SrMgF$_{4}$ [No. 14]
functional: r2SCAN shifted to the HSE06 gap
refractive index at 589 nm (nearly perpendicular to the bc plane): 1.42
refractive index at 589 nm (at 7° from c): 1.44
refractive index at 589 nm (along b): 1.44

LaPdF$_{7}$ [No. 14]
functional: r2SCAN shifted to the HSE06 gap
refractive index at 589 nm (along b): 1.69
refractive index at 589 nm (nearly perpendicular to the ab plane): 1.69
refractive index at 589 nm (at 10° from a): 1.71

Rb$_{4}$OsO$_{4}$ [No. 87]
functional: r2SCAN shifted to the HSE06 gap
refractive index at 589 nm (across c): 2.01
refractive index at 589 nm (along c): 1.84

TlBe2PuF8 [R-3]
functional: r2SCAN shifted to the HSE06 gap
refractive index at 589 nm (across c): 1.51
refractive index at 589 nm (along c): 1.52

CrCm$_{2}$O$_{6}$ [No. 15]
functional: r2SCAN shifted to the HSE06 gap
refractive index at 589 nm (at 15° from c): 2.50
refractive index at 589 nm (along b): 2.51
refractive index at 589 nm (at 32° from a): 2.54

C$_{10}$H$_{11}$NO$_{2}$S [No. 2]
functional: r2SCAN+rVV10 shifted to the HSE06 gap
refractive index at 589 nm (at 29° from b): 1.56
refractive index at 589 nm (at 32° from a): 1.89
refractive index at 589 nm (at 27° from c): 2.36

LiAgPdBr$_{6}$ [No. 163]
functional: r2SCAN+rVV10 shifted to the HSE06 gap
refractive index at 589 nm (across c): 2.43
refractive index at 589 nm (along c): 2.06

InGaN$_{2}$ [No. 122]
functional: r2SCAN shifted to the HSE06 gap
refractive index at 589 nm (across c): 2.62
refractive index at 589 nm (along c): 2.58

La2GeI2 [R-3m]
functional: r2SCAN+rVV10 shifted to the HSE06 gap
refractive index at 589 nm (across c): 2.55
refractive index at 589 nm (along c): 3.05

Rb$_{2}$HoTmS$_{4}$ [No. 10]
functional: r2SCAN+rVV10 shifted to the HSE06 gap
refractive index at 589 nm (perpendicular to the ab plane): 2.18
refractive index at 589 nm (along b): 2.28
refractive index at 589 nm (along a): 2.28

Bi$_{2}$TeSI$_{2}$ [No. 6]
functional: r2SCAN shifted to the HSE06 gap + spin-orbit coupling
refractive index at 589 nm (along b): 3.68
refractive index at 589 nm (at 11° from a): 3.62
refractive index at 589 nm (at 12° from c): 3.72

Rb$_{2}$RhO$_{4}$ [No. 12]
functional: r2SCAN shifted to the HSE06 gap
refractive index at 589 nm (at 10° from c): 2.04
refractive index at 589 nm (at 13° from b): 2.17
refractive index at 589 nm (at 35° from a): 2.19